Computed values

| compound | system | theory | remark | isotropic component of the tin-119 hyperfine tensor [MHz] | anisotropic ¹¹⁹Sn hyperfine coupling constant b (A∥ = a + 2b) [MHz] |
|---|---|---|---|---|---|
| cassiterite (O₂Sn) | niobium on the tin site next to zinc on the tin site (Nb_Sn–Zn_Sn), charge +1, spin 1, about C1 symmetry, nucleus: Sn with 6 O at 2.03 to 2.08 Å, 4.7 Å from the atom with the most spin | PBEsol on HSE06 geometries | not a gapped ground state in this method; the isotropic part lacks core polarization | 27.8 | -0.13 |